First-principles data

compound, space group, case, method, mean radial shift ⟨Δr⟩ of the defect's first neighbours (negative if inward) [Å], maximum host-atom displacement [Å]
BaTiSi₃O₉, No. 188, "neutral missing oxygen atom (VO) (2-fold site), 28-atom simulation cell", PBE, -0.190, 0.224
Mo4SSe7, Pm, "neutral S-on-Se antisite (site 4 of 7), 24-atom cell", r²SCAN+D3(BJ), -0.024, 0.024